At the PBE level, Co6Zn2BN (P4/mmm, no. 123) shows a net magnetic moment μ of 0.3 μ_B/atom.